Computed values

tetragonal Au₂Pd₉Fe (P4/mmm, tetragonal) by r²SCAN -> partial DOS of Fe 3d states at EF per eV and Fe atom 0.44, partial DOS of Pd 4d states at EF per eV and Pd atom 0.98, partial DOS of Au 5d states at EF per eV and Au atom 0.18
triclinic C₂₂H₃₀CoN₁₂O₈ (P1̄, triclinic) by HSE06 -> theoretical energy band gap 4.16 eV
tetragonal SnInCd₂Pd₂Li₂ (P4̄m2, tetragonal) by r²SCAN -> partial DOS of Pd 4d states at EF per eV and Pd atom 0.17, partial DOS of Cd 4d states at EF per eV and Cd atom 0.009, partial DOS of In 5s states at EF per eV and In atom 0.070, partial DOS of In 5p states at EF per eV and In atom 0.53, partial DOS of Sn 5s states at EF per eV and Sn atom 0.060, partial DOS of Sn 5p states at EF per eV and Sn atom 0.53
ErCuP2 (Pnma) by r²SCAN (remark: metallic, and in good metals electrons carry most of the heat) -> B/G 1.57, longitudinal speed of sound 5.24 km s⁻¹, shear-wave speed cs 3.08 km s⁻¹, vm 3.41 km s⁻¹, TD 399 K, minimum lattice thermal conductivity 0.98 W/m·K
tetragonal Sn₄Ga₃InBa₂ (P4̄m2, tetragonal) by HSE06 -> theoretical energy band gap 0.00 eV
rhombohedral Rh₃Ca₂Ge (R3̄m, rhombohedral) by r²SCAN -> σ_abs/V for a small spherical nanoparticle in water at λ = 400–700 nm 20 μm²/μm³, σ_abs/V for a small spherical nanoparticle in water at λ = 700–1350 nm 4.9 μm²/μm³
rhombohedral InCu₂RuSc₄ (R3̄m, rhombohedral) by r²SCAN -> average interband contribution to Im(ε) in the 800–2500 nm range 32
rhombohedral Fe₈MnNb₃ (R3m, rhombohedral) by r²SCAN -> net magnetic moment μ 1.68 μ_B/atom
tetragonal GaRb₂F₅ (P4/mmm, tetragonal) by r²SCAN -> hole effective mass in the ab plane 13 m0
tetragonal Ag₂YLaSb₄ (P4mm, tetragonal) by r²SCAN+rVV10 -> ε2^inter(3 eV) 17, ε2^inter(5 eV) 7.8
triclinic C₁₀H₂₃NOZn (P1̄, triclinic) by r²SCAN+rVV10 -> B/G 2.16, longitudinal speed of sound 3.48 km s⁻¹, shear-wave speed cs 1.86 km s⁻¹, vm 2.08 km s⁻¹, TD 310 K, minimum lattice thermal conductivity 1.0 W/m·K
tetragonal SrFrSb (P4/nmm, tetragonal) by r²SCAN+rVV10 -> effective mass of conduction electrons within the a–b plane 0.20 m0, electron effective mass along c 0.23 m0